DFT results

Within LAK on r2SCAN geometries, an O atom (bonded to 2 In and 1 Zn at 1.90 to 2.13 Å) in amorphous InGaZnO₄ generated with a cooling rate of 270 K/ps (defect-free, melt-quenched sample 4) (remark: such values missed their lab check; a learned potential made the glass) is found to have an electric quadrupole coupling constant C_Q of the O-17 nucleus of 3.98 MHz.